Calculated properties

## Sr₂HfZrO₆ (#99)
DFT-PBEsol results
remark: doubtful
directionally averaged hole effective mass (harmonic mean): 1.343 m_0

## KBiHfTiO₆ (#216)
DFT-r2SCAN results
remark: doubtful
directionally averaged hole effective mass (harmonic mean): 1.505 m_0

## TiSiC₂ (#156)
DFT-r2SCAN results
directionally averaged hole effective mass (harmonic mean): 0.385 m_0

## SrPbF₄ (#166), under biaxial strain of +1% in the (0001) plane
DFT-PBE results
remark: doubtful
directionally averaged hole effective mass (harmonic mean): 5.744 m_0

## Ca2ScTaO6 (P4/mmm)
DFT-PBE results
directionally averaged hole effective mass (harmonic mean): 1.470 m_0

## smithsonite (ZnCO3) (R-3c)
WC results
directionally averaged hole effective mass (harmonic mean): 1.666 m_0

## YGaN₂ (#156)
rSCAN results
remark: doubtful
directionally averaged hole effective mass (harmonic mean): 1.631 m_0

## InGaAl₂O₆ (#8), +1% strain applied along the [001] axis
DFT (LDA) results
directionally averaged hole effective mass (harmonic mean): 1.087 m_0
strain-induced change in total energy: 0.300 meV per atom
σ (uniaxial, tension positive): 1.151 GPa